Simulation summary

[MACE-MPA-0 (machine-learned potential)] Nb4B2SnTe (P-6m2, #187): bulk modulus = 170 GPa
[PET-OMat-S (machine-learned potential)] ordered Cu2ZnSi0.5Ge0.5Se2.5S1.5 (P1, #1): atomic volume = 20.8 Å³ per atom
[r2SCAN] La3Sb2Se (P-3m1, #164): formation energy = -1.78 eV per atom
[PBEsol] Sc4FeRu3In4 (Imm2): density = 7.918 g cm⁻³, mean nearest-neighbor separation = 2.726 Å, a-axis length = 4.690 Å, cell length b = 9.376 Å, unit-cell parameter c = 9.522 Å, average distance from Ru to its 14 nearest neighbors = 2.999 Å
[rVV10] Pd3TeS3Se2 (P3m1), on the lattice of Pt3TeS3Se2: density of electronic states g(E) within roughly 0.2 eV on either side of the Fermi level = 0.419 states/eV per atom
[GFN1-xTB (tight binding)] SnGeSi (P-3m1), +4.5% biaxial strain in the (0001) plane: E_strained − E_unstrained = 32.79 meV/atom, mean biaxial stress (tension positive) = 4.469 GPa
[HSE06] disilicon dinitride oxide (Cmc21, #36): calculated bandgap = 6.61 eV
[MACE-MPA-0 (machine-learned potential)] YSc2In2N5 (Cm, #8): lowest ω_opt(Γ) (< 0 if imaginary) = 105.0 cm-1
[PET-OMat-S (machine-learned potential)] ordered Ta0.5Nb0.5Mo3 (P4/mmm, #123): lowest ω_opt(Γ) (< 0 if imaginary) = 128.2 cm-1
[Stillinger-Weber (force field)] ordered ZnS0.4Se0.4Te0.2 (Imm2, #44): atomic volume = 23.0 Å³ per atom
[PBEsol] yttrium antimonide (P63/mmc, #194): second-order elastic constant C44 = 52.28 GPa, Poisson's ratio from the Hill-averaged bulk and shear moduli = 0.285, longitudinal sound velocity vl (polycrystalline) = 4.261 km s⁻¹, polycrystalline transverse sound velocity = 2.337 km s⁻¹, Debye temperature from elastic constants = 254.4 K
[PET-OMAD-S (machine-learned potential)] K2Te5 (C2/m, #12) (remark: without LO-TO splitting): highest phonon wavenumber at q = 0 (without LO–TO splitting) = 134 cm-1
[r2SCAN] ScInGaN3 (P3m1, #156), at 3 GPa: atomic volume = 11.0 Å³ per atom
[HSE06] In4BN2Sb3 (R3m, #160) (remark: doubtful): density of electronic states g(E) within roughly 0.2 eV on either side of the Fermi level = 0.268 states/eV per atom
[BEEF-vdW] FePd7 (Fm-3m, #225): magnetization M = 0.67 Bohr magnetons per atom
[HSE06] L12 titanium trialuminide, +1% uniaxial strain along [110]: atomic volume = 15.6 Å³ per atom
[PBEsol] Pt3Zn2Sb (P-3m1, #164) (remark: without LO-TO splitting): highest phonon wavenumber at q = 0 (without LO–TO splitting) = 203 cm-1
[r2SCAN] Ta2Pb (I4/mmm), -3.6% biaxial strain in the (110) plane, other dimensions held: lowest ω_opt(Γ) (< 0 if imaginary) = 128.9 cm-1
[PBEsol] Nb3WCN2 (Imm2, #44): lowest ω_opt(Γ) (< 0 if imaginary) = 98.84 cm-1, λ = 0.743, electron mean free path λ (300 K) = 3.672 nm
[M06-HF] In2AlN3 (I-4m2, #119), -0.75% biaxial strain in the (001) plane: calculated bandgap = 7.84 eV
[r2SCAN] Sr2AsI (R-3m, #166), +3% uniaxial strain along [1-100] (remark: without LO-TO splitting): highest phonon wavenumber at q = 0 (without LO–TO splitting) = 153 cm-1
[rVV10] BaSb2O4 (R-3m, #166): atomic volume = 20.0 Å³ per atom
[GAM] In6BiSb2Te2Se (C2/m, #12): calculated bandgap = 0.00 eV
[rVV10] Hf2PtS6 (P-3m1, #164), +2% uniaxial strain along [11-20], other dimensions held: E_strained − E_unstrained = 3.945 meV/atom, stress along the uniaxial loading direction (positive for tension) = 2.877 GPa
[PBEsol] Cd7S5Te2 (R3m): atomic volume = 27.2 Å³ per atom
[PBEsol] ilmenite sodium niobate, -1% biaxial strain in the (0001) plane (remark: without LO-TO splitting): highest phonon wavenumber at q = 0 (without LO–TO splitting) = 787 cm-1
[HSE06+D3(BJ)] AsOF (P21): atomic volume = 17.0 Å³ per atom
[HSE06+D3(BJ)] Re3S4SeTe (Cm, #8) (remark: doubtful: it includes the strain energy of another functional's geometry): formation energy = -0.36 eV per atom
[MACE-MPA-0 (machine-learned potential)] In4Pd4BiSb3 (P-43m, #215): longitudinal sound velocity vl (polycrystalline) = 3.242 km s⁻¹, polycrystalline transverse sound velocity = 1.427 km s⁻¹, Debye temperature from elastic constants = 166.8 K
[SG4] Ti3TaGa2N2 (P3m1, #156): formation energy = -1.19 eV per atom
[r2SCAN] Cd2MgHg2ZnS6 (Cm, #8), -3% biaxial strain in the (001) plane (remark: doubtful): mean high-frequency relative permittivity = 5.946, zero-frequency electronic refractive index (directional average) = 2.438
[LDA] KScC2O6 (R-3, #148): effective mass of electrons = 1.07 m0